DFT results

Si(GeH3)3-H + OH⁻ (aqueous Si-H cleavage, SiGe cluster model), with 3 extra explicit water molecules and 1 M etchant, via an associative route / ωB97M-V/SMD//B3LYP-D4 (remark: this method missed its lab check) / Gibbs energy barrier at 25 °C (largest rise from the reactants or any minimum reached first): 78.4 kJ/mol / log10 of the Eyring rate per bond in s⁻¹ (25 °C, 1 mol/L of etchant): -0.9 / log10 of the second-order Eyring rate constant per bond in L mol⁻¹ s⁻¹ (25 °C, dilute limit): -0.9
aqueous cleavage of the Si-Si bond of Si(SiH3)(PH2)(OH)-SiH3 (a cluster model of silicon with phosphorus) by water, associative pathway in pure water, 3 extra explicit H2O / ωB97M-V/C-PCM//B3LYP-D4 (remark: this method missed its lab check) / Gibbs energy barrier at 25 °C (largest rise from the reactants or any minimum reached first): 117.7 kJ/mol / log10 of the Eyring rate per bond in s⁻¹ (25 °C, in pure water): -7.8
aqueous cleavage of the Si-C bond of SiF-CH2 at a corner of the cage Si4(CH2)6, whose other corners bear H (a cluster model of SiC) by water, associative pathway in pure water, 3 extra explicit H2O / ωB97M-V/SMD//B3LYP-D4 (remark: this method missed its lab check) / Gibbs energy barrier at 25 °C (largest rise from the reactants or any minimum reached first): 190.1 kJ/mol / log10 of the Eyring rate per bond in s⁻¹ (25 °C, in pure water): -20.5
aqueous reaction Si(NH2)2(OH)-NHSiH3 + H2F3⁻ (Si–N scission, SiN_x cluster model), with 3 extra explicit water molecules and 1 M etchant, via an associative route / ωB97M-V/C-PCM//B3LYP-D4 (remark: this method missed its lab check; probably overstates the barrier, as another protonated group would leave first; ωB97M-V's Si-N barriers are far below those from measured etch rates) / Gibbs energy barrier at 25 °C (largest rise from the reactants or any minimum reached first): 52.8 kJ/mol / log10 of the Eyring rate per bond in s⁻¹ (25 °C, 1 mol/L of etchant): 3.5
aqueous oxidation of the Si-Si bond of Si(OSiH3)(SiH3)2-SiH3 (a cluster model of silicon under its native oxide) by HO2⁻, 3 extra explicit H2O, [etchant] = 1 M, multistep oxidation, not the lowest path found / r²SCAN-D4/SMD//B3LYP-D4 (remark: this method missed its lab check) / Gibbs energy barrier at 25 °C (largest rise from the reactants or any minimum reached first): 29.2 kJ/mol
cleavage of the Si–Si bond in the Si cluster model Si(SiH3)2F-SiH3 by aqueous HF2⁻, microsolvated by 3 extra waters, 1 mol/L etchant, associative route, not the most favorable path found / ωB97M-V/C-PCM//B3LYP-D4 (remark: this method missed its lab check; rough, as a constrained structure stands in for a saddle) / Gibbs energy barrier at 25 °C (largest rise from the reactants or any minimum reached first): 75.2 kJ/mol
the aqueous cleavage of the Si-O bond of Si(OH)2-O in the ring Si(OH)2O(Si(OH)2O) (a cluster model of strained SiO2) by HF with H3O⁺, 3 further explicit waters, etchant at 1 mol/L, its parts already together, associative path / ωB97M-V/SMD//B3LYP-D4 (remark: this method missed its lab check) / Gibbs energy barrier at 25 °C (largest rise from the reactants or any minimum reached first): 30.5 kJ/mol / log10 of the Eyring rate per bond in s⁻¹ (25 °C, 1 mol/L of preassociated etchant): 7.5
acid hydrolysis of the Si–C bond in Si(OH)3-CH2SiH3 (a cluster model of SiC or SiCO) by H3O⁺ in aqueous solution, 3 additional explicit water molecules, 1 M etchant, dissociative pathway / DLPNO-CCSD(T)/CBS//B3LYP-D4 plus ωB97M-V/SMD solvation (remark: this method missed its lab check; probably too high, as the hydronium must stay beside the bond) / Gibbs energy barrier at 25 °C (largest rise from the reactants or any minimum reached first): 170.7 kJ/mol / log10 of the Eyring rate per bond in s⁻¹ (25 °C, 1 mol/L of etchant): -17.1
Ga–O bond cleavage in Ga(OH)2(H2O)-OGa(OH)2(H2O) (a cluster model of Ga2O3) by H2PO4⁻ in aqueous solution, plus 3 explicit H2O, etchant conc. 1 M, route beginning with attachment of the incoming group to the metal / ωB97M-V/SMD//B3LYP-D4 (remark: this method missed its lab check; the metal has fewer neighbors than in many solids, so may react far more easily than its film; the metal may hold too few waters; ωB97M-V's barriers on metals are below measured ones; forms with a further bridge, which can be much lower, were left out) / Gibbs energy barrier at 25 °C (largest rise from the reactants or any minimum reached first): 22.2 kJ/mol / log10 of the Eyring rate per bond in s⁻¹ (25 °C, 1 mol/L of etchant): 8.9
aqueous Si–Si hydrolysis of the silicon model cluster SiH2(OH)–SiH(SiH3)2, competing associative path, not the lowest found, 3 extra explicit waters, pure water / PBE0-D3(BJ)/SMD//B3LYP-D4 (remark: this method missed its lab check) / Gibbs energy barrier at 25 °C (largest rise from the reactants or any minimum reached first): 81.2 kJ/mol
Si–C bond cleavage in the SiC or SiCO cluster model Si(CH2SiH3)F2-CH2SiH3 by F⁻ in aqueous solution, with 3 extra explicit water molecules and 1 M etchant, via an associative route / ωB97M-V/SMD//B3LYP-D4 (remark: this method missed its lab check; B3LYP-D4 and ωB97M-V disagree, so the saddle may be misplaced) / Gibbs energy barrier at 25 °C (largest rise from the reactants or any minimum reached first): 158.7 kJ/mol / log10 of the Eyring rate per bond in s⁻¹ (25 °C, 1 mol/L of etchant): -15.0 / log10 of the second-order Eyring rate constant per bond in L mol⁻¹ s⁻¹ (25 °C, dilute limit): -15.0
aqueous cleavage of the P-O bond of PO(OH)2-OSi(OH)3 (a cluster model of phosphosilicate glass) by HF with H3O⁺, associative alternative to the most favorable pathway found, 1 M etchant as a preformed complex, 3 added explicit waters / ωB97M-V/C-PCM//B3LYP-D4 (remark: this method missed its lab check) / Gibbs energy barrier at 25 °C (largest rise from the reactants or any minimum reached first): 104.2 kJ/mol
rupture of the Si–N bond of SiH3–NHSiH3 (a model compound for polysilazane or hydrogen-rich nitride) by the combined action of HF and H3O⁺ in aqueous media, associative alternative to the most favorable pathway found, 1 M etchant as a preformed complex, 3 added explicit waters / ωB97M-V/SMD//B3LYP-D4 (remark: this method missed its lab check; rough, as a constrained structure stands in for a saddle; ωB97M-V's Si-N barriers are far below those from measured etch rates) / Gibbs energy barrier at 25 °C (largest rise from the reactants or any minimum reached first): 26.8 kJ/mol
the aqueous oxidation of the Si-Sn bond of SiF3-SnH3 (a cluster model of SiGeSn) by HO2⁻, 3 further explicit waters, etchant at 1 mol/L, a second alternative to the lowest path found, multistep oxidation / ωB97M-V/C-PCM//B3LYP-D4 (remark: this method missed its lab check; rough, as a constrained structure stands in for a saddle) / Gibbs energy barrier at 25 °C (largest rise from the reactants or any minimum reached first): 39.4 kJ/mol
the aqueous cleavage of the Si-O bond of Si(NH2)(OH)2-OSiH3 (a cluster model of silicon oxynitride) by HF with H3O⁺, 3 further explicit waters, etchant at 1 mol/L, its parts already together, associative path / LC-ωPBE-D3(BJ)/SMD//B3LYP-D4 (remark: this method missed its lab check; probably overstates the barrier, as another protonated group would leave first) / Gibbs energy barrier at 25 °C (largest rise from the reactants or any minimum reached first): 51.1 kJ/mol / log10 of the Eyring rate per bond in s⁻¹ (25 °C, 1 mol/L of preassociated etchant): 3.8
Si-O cleavage by aqueous HF/CH3COOH in a Si(OSiH3)2F-OSiH3 cluster representing SiO2, 3 extra explicit H2O, [preassociated etchant] = 1 M, associative mechanism / r²SCAN-D4/SMD//B3LYP-D4 (remark: this method missed its lab check) / Gibbs energy barrier at 25 °C (largest rise from the reactants or any minimum reached first): 42.1 kJ/mol / log10 of the Eyring rate per bond in s⁻¹ (25 °C, 1 mol/L of preassociated etchant): 5.4
the aqueous cleavage of the In-Sb bond of InCl2(H2O)-SbH2 (a cluster model of InSb) by acid hydrolysis with H3O⁺, 3 further explicit waters, etchant at 1 mol/L, hydrolysis / r²SCAN-D4/SMD//B3LYP-D4 (remark: this method missed its lab check; the metal has fewer neighbors than in many solids, so may react far more easily than its film; the metal may hold too few waters; ωB97M-V's barriers on metals are below measured ones) / Gibbs energy barrier at 25 °C (largest rise from the reactants or any minimum reached first): 101.3 kJ/mol / log10 of the Eyring rate per bond in s⁻¹ (25 °C, 1 mol/L of etchant): -5.0
H3O⁺-mediated hydrolytic rupture of the Zr–N bond of the oxidized zirconium nitride surface model Zr(OH)3-NH2 in aqueous acid, reactants plus 3 explicit H2O, etchant conc. 1 M, hydrolysis route / ωB97M-V/SMD//B3LYP-D4 (remark: this method missed its lab check; the metal has fewer neighbors than in many solids, so may react far more easily than its film; the metal may hold too few waters; ωB97M-V's barriers on metals are below measured ones) / Gibbs energy barrier at 25 °C (largest rise from the reactants or any minimum reached first): 54.3 kJ/mol / log10 of the Eyring rate per bond in s⁻¹ (25 °C, 1 mol/L of etchant): 3.3
the aqueous cleavage of the Si-O bond of SiH2(SiH3)-OH (a cluster model of silicon) by H3PO4, 3 further explicit waters, etchant at 1 mol/L, associative path / r²SCAN-D4/SMD//B3LYP-D4 (remark: this method missed its lab check) / Gibbs energy barrier at 25 °C (largest rise from the reactants or any minimum reached first): 49.6 kJ/mol / log10 of the Eyring rate per bond in s⁻¹ (25 °C, 1 mol/L of etchant): 4.1
aqueous GeH(GeH3)2-SiH3 + HF reaction (Ge–Si cleavage, SiGe cluster model), direct mechanism with no adduct intermediate, 3 additional explicit waters, etchant concentration 1 mol/L / LC-ωPBE-D3(BJ)/SMD//B3LYP-D4 (remark: this method missed its lab check; ωB97M-V's barriers for Ge and SiGe are far above those from measured etch rates) / Gibbs energy barrier at 25 °C (largest rise from the reactants or any minimum reached first): 201.0 kJ/mol / log10 of the Eyring rate per bond in s⁻¹ (25 °C, 1 mol/L of etchant): -22.4
aqueous reaction Si(NH2)3-NH2 + HF2⁻ (Si–N scission, SiN_x cluster model), with 3 extra explicit water molecules and 1 M etchant, via an associative route / ωB97M-V/SMD//B3LYP-D4 (remark: this method missed its lab check; ωB97M-V's Si-N barriers are far below those from measured etch rates) / Gibbs energy barrier at 25 °C (largest rise from the reactants or any minimum reached first): 31.9 kJ/mol / log10 of the Eyring rate per bond in s⁻¹ (25 °C, 1 mol/L of etchant): 7.2 / log10 of the second-order Eyring rate constant per bond in L mol⁻¹ s⁻¹ (25 °C, dilute limit): 7.2
aqueous cleavage of the Ga-O bond of Ga(OH)2(H2O)-OIn(OH)2(H2O) (a cluster model of an oxide of In, Ga, Zn or Sn, such as IGZO or ITO) by HF2⁻, plus 3 explicit H2O, etchant conc. 1 M, route beginning with attachment of the incoming group to the metal / r²SCAN-D4/SMD//B3LYP-D4 (remark: this method missed its lab check; rough, as its top isn't a saddle; the metal has fewer neighbors than in many solids, so may react far more easily than its film; the metal may hold too few waters; ωB97M-V's barriers on metals are below measured ones; forms with a further bridge, which can be much lower, were left out) / Gibbs energy barrier at 25 °C (largest rise from the reactants or any minimum reached first): 22.6 kJ/mol / log10 of the Eyring rate per bond in s⁻¹ (25 °C, 1 mol/L of etchant): 8.8
aqueous cleavage of the Si-O bond of Si(OH)2-O in the ring Si(OH)2O(SiH2O)4 (a cluster model of SiO2) by HF2⁻, with 3 extra explicit water molecules and 1 M etchant, via an associative route / r²SCAN-D4/SMD//B3LYP-D4 (remark: this method missed its lab check) / Gibbs energy barrier at 25 °C (largest rise from the reactants or any minimum reached first): 41.3 kJ/mol / log10 of the Eyring rate per bond in s⁻¹ (25 °C, 1 mol/L of etchant): 5.6
the aqueous cleavage of the Si-Ge bond of SiH(GeH3)2-GeH3 (a cluster model of SiGe) by HF, 3 further explicit waters, etchant at 1 mol/L, associative path / LC-ωPBE-D3(BJ)/SMD//B3LYP-D4 (remark: this method missed its lab check; ωB97M-V's barriers for Ge and SiGe are far above those from measured etch rates) / Gibbs energy barrier at 25 °C (largest rise from the reactants or any minimum reached first): 122.6 kJ/mol / log10 of the Eyring rate per bond in s⁻¹ (25 °C, 1 mol/L of etchant): -8.7
hydrolysis of the Si–N bond in the silicon nitride cluster model Si(NH2)2(OH)-NH2 by water in aqueous solution, competing associative path, not the lowest found, 3 extra explicit waters, pure water / ωB97M-V/SMD//B3LYP-D4 (remark: this method missed its lab check; ωB97M-V's Si-N barriers are far below those from measured etch rates) / Gibbs energy barrier at 25 °C (largest rise from the reactants or any minimum reached first): 62.3 kJ/mol
aqueous-phase reaction of Si(OH)2F-OH with F⁻ that breaks the Si–O bond, with 3 extra explicit water molecules and 1 M etchant, via an associative route / ωB97M-V/C-PCM//B3LYP-D4 (remark: this method missed its lab check) / Gibbs energy barrier at 25 °C (largest rise from the reactants or any minimum reached first): 69.4 kJ/mol / log10 of the Eyring rate per bond in s⁻¹ (25 °C, 1 mol/L of etchant): 0.6
hydrolytic cleavage in water, aided by HF, of the silicon–fluorine bond of fluorinated SiO2 modeled as a Si(OSiH3)(OH)2–F cluster, microsolvated by 3 extra waters, 1 mol/L etchant, associative route, not the most favorable path found / ωB97M-V/C-PCM//B3LYP-D4 (remark: this method missed its lab check) / Gibbs energy barrier at 25 °C (largest rise from the reactants or any minimum reached first): 92.0 kJ/mol
aqueous-phase hydrolytic cleavage of the Si–Cl bond of SiCl3-Cl with H3O⁺ as the acid, microsolvated by 3 extra waters, 1 mol/L etchant, associative route, not the most favorable path found / PBE0-D3(BJ)/SMD//B3LYP-D4 (remark: this method missed its lab check; probably too high, as the hydronium must stay beside the bond) / Gibbs energy barrier at 25 °C (largest rise from the reactants or any minimum reached first): 89.5 kJ/mol
the aqueous oxidation of the Si-H bond of Si(NH2)3-H (a cluster model of hydrogen-rich nitride or polysilazane) by H2O2, 3 further explicit waters, etchant at 1 mol/L, an alternative to the lowest path found, multistep oxidation / PBE0-D3(BJ)/SMD//B3LYP-D4 (remark: this method missed its lab check; the vibrations don't confirm a saddle) / Gibbs energy barrier at 25 °C (largest rise from the reactants or any minimum reached first): 61.0 kJ/mol
H2O2-mediated Si–O bond scission in the SiO2 model cluster Si(OH)2F-OSiH3 in water without cleavage of the etchant's O–O bond, with 3 extra explicit water molecules and 1 M etchant, via an associative route / ωB97M-V/C-PCM//B3LYP-D4 (remark: this method missed its lab check) / Gibbs energy barrier at 25 °C (largest rise from the reactants or any minimum reached first): 80.2 kJ/mol / log10 of the Eyring rate per bond in s⁻¹ (25 °C, 1 mol/L of etchant): -1.3
reaction Ga(OH)2(H2O)-NHGa(OH)2(H2O) + HO2⁻ (aq, Ga-N cleavage, anion O-O bond kept, GaN cluster model), plus 3 explicit H2O, etchant conc. 1 M, route beginning with attachment of the incoming group to the metal / PBE0-D3(BJ)/SMD//B3LYP-D4 (remark: this method missed its lab check; the metal has fewer neighbors than in many solids, so may react far more easily than its film; the metal may hold too few waters; ωB97M-V's barriers on metals are below measured ones; forms with a further bridge, which can be much lower, were left out) / Gibbs energy barrier at 25 °C (largest rise from the reactants or any minimum reached first): 77.5 kJ/mol / log10 of the Eyring rate per bond in s⁻¹ (25 °C, 1 mol/L of etchant): -0.8
silicon nitride wet-etch step in which water, aided by H3PO4, cleaves the Si-N bond of the model cluster Si(NHSiH3)2(OH)-NHSiH3 in aqueous solution, microsolvated by 3 extra waters, 1 mol/L etchant, associative route, not the most favorable path found / ωB97M-V/SMD//B3LYP-D4 (remark: this method missed its lab check; ωB97M-V's Si-N barriers are far below those from measured etch rates) / Gibbs energy barrier at 25 °C (largest rise from the reactants or any minimum reached first): 63.9 kJ/mol